First-principles data

r2SCAN predicts that NbVP2S6 [C2] has a calculated smallest valence-to-conduction band separation at the same k-point of 1.31 eV.

HSE06 predicts that Hg1 I2 Se1 Zn1 [Cm, no. 8] has a calculated smallest valence-to-conduction band separation at the same k-point of 2.25 eV and a calculated E<sub>g</sub> (with SOC) of 2.02 eV.